Computed values

At the PBEsol+SOC level, Cs3MnCl5 [I4/mcm] shows a largest local magnetic moment (spin contribution) of 4.316 Bohr magnetons and a maximum absolute m_orb over all atomic sites of 0.003 Bohr magnetons. At the DFT (PBEsol) level, Rb2CoF4 [I4/mmm, no. 139] (spins alternating (101) planes) shows a largest local magnetic moment (spin contribution) of 2.572 Bohr magnetons and a ΔE vs. the FM-initialized calculation of -11.07 meV per Co atom. According to optB86b-vdW+U+SOC, Gd2CN2O2 [P-3m1] (+1.6% biaxial strain in the (0001) plane) has a largest local magnetic moment (spin contribution) of 6.803 Bohr magnetons and a maximum absolute m_orb over all atomic sites of 0.008 Bohr magnetons. According to HSE06 hybrid DFT, BaLaNiSbO6 [Cm] (at 4 GPa) has a largest local magnetic moment (spin contribution) of 1.734 Bohr magnetons. As measured, MnGeO3 (orthopyroxene (enstatite type), Pbca) has an ordered moment of 4.04 μB (for Mn, 4.2 K, second Mn sublattice, neutron diffraction). According to HSE06 hybrid DFT, manganese metagermanate [R32, no. 155] (remark: not the ground state) has a largest local magnetic moment (spin contribution) of 4.322 Bohr magnetons. According to PBEsol+U, Ba2UCuO6 [I4/mmm, no. 139] has a largest local magnetic moment (spin contribution) of 0.541 Bohr magnetons. At the HLE17 level, MgPbMn2Te4 [R3m] (remark: not the ground state) shows a largest local magnetic moment (spin contribution) of 4.537 Bohr magnetons. According to HSE06 hybrid DFT, AgFe2GaTe4 [C2, no. 5] has a largest local magnetic moment (spin contribution) of 3.524 Bohr magnetons.